Calculated properties

Task: estimate the r2SCAN+rVV10 result for I41/amd Sn(110) on I4/mmm Rb2HgO2(001) (remark: this method failed a lab check: work of separation).
Answer: separation work 0.348 J/m^2

Q: What does r2SCAN+rVV10 give for a stack of two PbBi2Te4 monolayers (remark: this method failed a lab check: work of separation)?
A: The interfacial work of separation is 0.303 J/m^2.